DFT results

## chalcopyrite silver gallium diselenide
vdW-DF-C09 results
formation energy: -0.39 eV/atom
experiment: formation enthalpy = -239.4 kJ/mol (298 K, EMF)

## wurtzite ZnO (P63mc), neutral H interstitial, 36-atom cell, O-rich
SCAN results
remark: doubtful: it includes the strain energy of another functional's geometry
formation energy: 1.42 eV

## B₂NP (R3m, No. 160), (112̄0) slab, 5.8 Å film
PW91 results
ionization energy: 5.30 eV

## CsKBr2 (R-3m), (11-20) surface, 7.5 Å film
PBE+D3(BJ) results
remark: doubtful: it includes the strain energy of another functional's geometry
surface energy: 0.28 J/m2

## NbSi₂C₃ (P3m1, No. 156)
GGA-PBEsol results
density of states within about 0.4 eV of the Fermi level: 0.364 states/eV per atom
shear modulus (Hill average): 47.29 GPa
Young's modulus (Hill average): 131.9 GPa
elastic constant C11: 394.9 GPa
elastic constant C12: 121.9 GPa
elastic constant C13: 105.2 GPa

## MnFeB₂ (manganese iron boride), slab model of the (100) surface, about 7 Å thick (on the ordered crystal's own axes), with Os for the outermost Fe
r²SCAN results
density of states within about 0.2 eV of the Fermi level: 0.463 states/eV per atom
spin polarisation near the Fermi level: -8.67 %
largest spin moment on one atom: 2.906 μB

## rocksalt lanthanum monoselenide, (001) slab, 9.2 Å film
GGA-PBEsol results
remark: doubtful: it includes the strain energy of another functional's geometry
surface energy: 0.58 J/m2

## TiMo7N8 (P3m1), neutral N vacancy (site 2 of 4), 32-atom cell, from the pure elements
GGA-PBEsol results
formation energy: 2.24 eV